DFT results

## InGaZnO4 in P2/m, vacancy of O next to a vacancy of Zn, with its cations ordered, on the O site with 2 Ga + 2 Zn neighbours at a mean 1.99 Å, net spin 1 μB at charge +1 and 0 μB at charge 0
HSE06 results
remark: one charge is never the lowest (negative U); the carrier changes its orbital on the way; such barriers missed their lab check, and real ones can be far lower
classical thermal barrier for electron capture from the 1D configuration-coordinate model, starting charge state +1: 0.38 eV
Marcus barrier for electron capture in charge state +1: 0.67 eV
Marcus barrier height for hole trapping at the defect with charge 0: 0.03 eV

## c-In₂O₃, Bi substituting for In, on the In site with 6 O neighbours at a mean 2.19 Å, net spin 1 μB at charge +1 and 0 μB at charge 0
HSE06 results
remark: from an extrapolated curve; such barriers missed their lab check, and real ones can be far lower
classical thermal barrier for electron capture from the 1D configuration-coordinate model, starting charge state +1: 0.01 eV

## monoclinic HfO2 in P21/c, N on O's site, on the O site with 4 Hf neighbours at a mean 2.20 Å, net spin 1 μB at charge 0 and 0 μB at charge -1, in a metastable form at charge 0
HSE06 results
remark: one charge is never the lowest (negative U); such barriers missed their lab check, and real ones can be far lower
classical thermal barrier for electron capture from the 1D configuration-coordinate model, starting charge state 0: 1.69 eV
Marcus barrier for electron capture in charge state 0: 1.96 eV

## zinc-blende SiGe, Co substituting for Si, an ordered alloy, net spin 2 μB at charge -1 and 3 μB at charge -2
DD-r²SCAN results
remark: such barriers missed their lab check, and real ones can be far lower
classical thermal barrier for electron capture from the 1D configuration-coordinate model, starting charge state -1: 0.41 eV
Marcus barrier for electron capture in charge state -1: 0.43 eV
Marcus barrier height for hole trapping at the defect with charge -2: 0.94 eV

## 4H-SiC, B substituting for Si, on the hexagonal site of Si, net spin 1 μB at charge 0 and 0 μB at charge -1
HSE06 results
remark: the carrier changes its orbital on the way; from an extrapolated curve; such barriers missed their lab check, and real ones can be far lower
classical thermal barrier for hole capture from the 1D configuration-coordinate model, starting charge state -1: 0.05 eV

## Si-I, Au interstitial, net spin 1 μB at charge 0 and 0 μB at charge -1, in a metastable form at charge -1
r²SCAN results
remark: one charge is never the lowest (negative U); one charge would lose its carrier to a band; such barriers missed their lab check, and real ones can be far lower
classical thermal barrier for electron capture from the 1D configuration-coordinate model, starting charge state 0: 0.01 eV
Marcus barrier for electron capture in charge state 0: 0.01 eV

## beta-Ga₂O₃ in C2/m, monoclinic, Li substituting for Ga, on the Ga site with 6 O neighbours at a mean 2.00 Å, net spin 1 μB at charge -1 and 0 μB at charge -2, in a metastable form at charge -1
DD-r²SCAN results
remark: the carrier changes its orbital on the way; the host also self-traps holes; from an extrapolated curve; such barriers missed their lab check, and real ones can be far lower
classical thermal barrier for hole capture from the 1D configuration-coordinate model, starting charge state -2: 0.22 eV

## β-Si₃N₄ in P6₃/m, hexagonal, complex of the H interstitial and C substituting for Si, net spin 0 μB at charge -1 and 1 μB at charge -2
DD-r²SCAN results
remark: it has rearranged away from the named sites; one charge is never the lowest (negative U); one vibration describes it poorly; the carrier changes its orbital on the way; from an extrapolated curve; such barriers missed their lab check, and real ones can be far lower
classical thermal barrier for electron capture from the 1D configuration-coordinate model, starting charge state -1: 0.19 eV
Marcus barrier for electron capture in charge state -1: 0.04 eV
Marcus barrier height for hole trapping at the defect with charge -2: 0.89 eV